| formula | symmetry | functional | p-type doping limit above the VBM [eV] | n-type Fermi-level pinning position below the conduction band edge [eV] | max(n-type doping limit below CBM, p-type doping limit above VBM) [eV] |
|---|---|---|---|---|---|
| SnGe2Se6 | I-42d | the study of doping limits (r2SCAN, against HSE06's band edges) | 0.03 | 0.25 | 0.25 |